Compound	System	Theory	Remark	d_avg of the bonds involved in the stretching mode [Å]
hydroxylated α-cristobalite SiO₂(101) (single silanols, 4.9 OH/nm²)	band of the Hf-O stretch of O bonded to Hf and Y (one mode per cell) at the reacting site after the step Y-O-H* + HfCl4 → Y-O-HfCl3* + HCl (earlier: YCp3 binds at O-H and loses Cp as CpH, then H2O replaces the grafted group's Cp with OH, releasing CpH (twice)), 1.6 nm² cell	rev-vdW-DF2	one OH had gained or lost an atom beforehand, which the equation doesn't show; the product may have lower forms	1.849
a-HfO₂ terminated by OH at an areal density of 6.7 nm⁻²	band of the antisymmetric Si-C stretch of CH3 bonded to Si (mixed with the rock of CH3 bonded to Si; 2 modes per cell) at the reacting site after the step O-H* + SiMe3(NMe2) → O-SiMe3* + HNMe2, 1.2 nm² cell	rev-vdW-DF2	one small patch, and a learned potential made the glass; the product may have lower forms	1.884
clean Si(001)-(2×1) surface	band of the antisymmetric Si-Cl stretch of Cl bonded to Si (one mode per cell) at the reacting site after the step SiCl2(g) → SiCl2* (at neighbouring atoms of two dimers in one row (bare Ge and bare Ge)), 2.4 nm² cell	PBEsol	the product may have lower forms	2.067